Simulation summary

| formula | symmetry | theory | net moment [μB per atom] |
|---|---|---|---|
| Ni2Ir3B3 | Imm2 | DFT (r2SCAN) | 0.0 |